Computed values

With r2SCAN, for the best-conducting or the mean polarisation, we obtain for L21 Fe2TiAl (remark: above a zero of ε1 at 0.47 eV that is too damped to count) a first plasmon energy Ep (best-conducting or mean polarisation) of 17.26 eV. Calculations on Mg4Zr3 (I4/mmm) with r2SCAN, for the best-conducting or the mean polarisation yield a first plasmon energy Ep (best-conducting or mean polarisation) of 13.78 eV. Calculations on Ca3Pd4Ge4 (Immm) with r2SCAN, for the best-conducting or the mean polarisation (remark: above a zero of ε1 at 1.81 eV that is too damped to count) yield a first plasmon energy Ep (best-conducting or mean polarisation) of 13.73 eV. With PBEsol, for the best-conducting or the mean polarisation, we obtain for YScZn (#129) (wavelength: 633, thickness: 10) (remark: above a zero of ε1 at 0.35 eV that is too damped to count) a first plasmon energy Ep (best-conducting or mean polarisation) of 12.42 eV. Calculations on HoNiC2 (#38) with r2SCAN, for the best-conducting or the mean polarisation (remark: above a zero of ε1 at 1.37 eV that is too damped to count) yield a first plasmon energy Ep (best-conducting or mean polarisation) of 16.79 eV. With r2SCAN, for the best-conducting or the mean polarisation, we obtain for Er4UC4 (#12) (remark: above a zero of ε1 at 0.34 eV that is too damped to count) a first plasmon energy Ep (best-conducting or mean polarisation) of 15.06 eV. With r2SCAN, for the best-conducting or the mean polarisation, we obtain for KBa2Nb3O9 (#164) a first plasmon energy Ep (best-conducting or mean polarisation) of 1.94 eV. Calculations on SrNb4O6 (#123) with r2SCAN, for the best-conducting or the mean polarisation (remark: above a zero of ε1 at 1.09 eV that is too damped to count) yield a first plasmon energy Ep (best-conducting or mean polarisation) of 13.30 eV. Calculations on HgBiAs (#160) with r2SCAN, for the best-conducting or the mean polarisation (remark: above a zero of ε1 at 0.44 eV that is too damped to count) yield a first plasmon energy Ep (best-conducting or mean polarisation) of 12.04 eV. With r2SCAN, for the best-conducting or the mean polarisation, we obtain for Y3Si2 (#127) (remark: above a zero of ε1 at 0.52 eV that is too damped to count) a first plasmon energy Ep (best-conducting or mean polarisation) of 14.57 eV. With r2SCAN, for the best-conducting or the mean polarisation, we obtain for Co6H (#162) (wavelength: 633, thickness: 10) (remark: above a zero of ε1 at 6.26 eV that is too damped to count) a first plasmon energy Ep (best-conducting or mean polarisation) of 14.85 eV. With r2SCAN, for the best-conducting or the mean polarisation, we obtain for Ni2VAl (Fm-3m) (remark: above a zero of ε1 at 0.98 eV that is too damped to count) a first plasmon energy Ep (best-conducting or mean polarisation) of 4.88 eV. With r2SCAN, for the best-conducting or the mean polarisation, we obtain for Ba8Pt5 (Amm2) (remark: above a zero of ε1 at 0.12 eV that is too damped to count) a first plasmon energy Ep (best-conducting or mean polarisation) of 7.14 eV. Calculations on Nb3Sb (#223) with r2SCAN, for the best-conducting or the mean polarisation (remark: above a zero of ε1 at 0.17 eV that is too damped to count) yield a first plasmon energy Ep (best-conducting or mean polarisation) of 20.69 eV. With r2SCAN+rVV10, for the best-conducting or the mean polarisation, we obtain for Hf5Sn3 (P63/mcm) (remark: above a zero of ε1 at 1.07 eV that is too damped to count) a first plasmon energy Ep (best-conducting or mean polarisation) of 16.35 eV. With r2SCAN, for the best-conducting or the mean polarisation, we obtain for Fe7Ni3 (P4/mmm) (remark: above a zero of ε1 at 1.35 eV that is too damped to count) a first plasmon energy Ep (best-conducting or mean polarisation) of 8.62 eV.